Calculated properties

Br4I3Cl (space group Imm2) by r2SCAN+D3(BJ) => density ρ 4.349 g/cm³, mean nearest-neighbour (NN) spacing 2.627 Å, a 6.926 Å, unit-cell edge length b 16.71 Å, lattice parameter c 4.854 Å, average bond length from Cl to its 2 closest atoms 2.556 Å
tetragonal ReW2Ni12 (space group I4/m) by DFT (r2SCAN) => density ρ 12.34 g/cm³, mean nearest-neighbour (NN) spacing 2.499 Å, a 5.662 Å, lattice parameter c 10.56 Å, average bond length from Re to its 12 closest atoms 2.508 Å, average bond length from W to its 12 closest atoms 2.523 Å
monoclinic Cs2BaHg2S4 (space group C2/m) by DFT (r2SCAN) => density ρ 5.287 g/cm³, mean nearest-neighbour (NN) spacing 2.845 Å, a 16.90 Å, unit-cell edge length b 4.417 Å, lattice parameter c 8.372 Å, conventional unit cell angle β 110.4 degrees
orthorhombic Ta5Pt (space group Cmmm) by DFT (r2SCAN) => density ρ 17.46 g/cm³, mean nearest-neighbour (NN) spacing 2.797 Å, a 4.622 Å, unit-cell edge length b 13.52 Å, lattice parameter c 3.348 Å, average bond length from Ta to its 8 closest atoms 2.830 Å